Simulation summary

Zr2SnS3Se3 [P3m1]; rVV10; volume 24.7 Å³/atom
WMoIrRh [Pmmm]; r2SCAN+SOC; volume 14.7 Å³/atom
YC8 [P6/mmm]; vdW-DF3-opt2; volume 10.4 Å³/atom
Sc2AlN3 [P-3m1], +0.8% biaxial strain in the (0001) plane; PET-OMat-S (machine-learned potential); volume 10.6 Å³/atom
Sc2ZrN2 [R-3m]; HSE06+D3(BJ); volume 13.8 Å³/atom
Hg3TeS2 [C2]; rVV10+U; theoretical smallest direct gap 1.173 eV
Ga2Al2PSbAs2 [Fmm2]; MS2; energy of mixing from Ga2Al2PAs3 and Ga2Al2PSb3 in the Fmm2 structure 9.612 meV/atom
Cu2IrGa [P4/mmm]; PBEsol; bulk modulus 206 GPa